Calculated properties

- non-crystalline SiO₂ with 4.1 surface OH groups per square nanometer, reaction O-H* + InMe3 → O-InMe2* + CH4 (InMe3 = trimethylindium), at a gas pressure of 10 Pa, in a 1.45 nm² simulation cell: transition-state theory on r²SCAN+rVV10 (remark: not checked against measurements; one patch of a glass that a learned potential made; the slab has a lower form) Arrhenius activation energy of desorption of the gaseous product (250 °C) 0.06 eV, log10 of the prefactor of desorption of the gaseous product in s⁻¹ (250 °C) 13.2, log10 of the rate constant of desorption of the gaseous product in s⁻¹ (250 °C) 12.6